Computed values

At the r2SCAN ΔSCF on r2SCAN+rVV10 geometries level, a surface Hf atom (bonded to 5 F and O, and to N of the adsorbate; 1.7 Å below the adsorbate-free surface's top heavy atom) beside intact adsorbed N2H4 on amorphous HfO2 with 6.7 F atoms/nm² (surface concentration Γ = 0.84 nm⁻²) (remark: its lab check passed, but had no case like this; one small patch, and a learned potential made the glass; the surface is metastable, as it has a lower form; its calibration, in a metal, may not carry over; a bond of the surface opens; less sure for a transition metal in a compound) shows a Hf 4f7/2 binding energy (referenced to the vacuum level of the adsorbate-free surface, calibrated to one measured line) of 23.22 eV.